DFT results

formula & space group & functional & unit-cell edge length a [Å] & c lattice constant [Å] & crystallographic density D$_x$ [g/cc] & average nearest-neighbor distance [Å] & shortest Ga–neighbor distance in the first coordination shell [Å] & maximum first-shell Ga–neighbour separation r$_{max}$ [Å] \\
\hline
YGaH$_6$ & R-3m & r2SCAN meta-GGA & 4.290 & 12.87 & 4.001 & 1.797 & 1.712 & 1.712 \\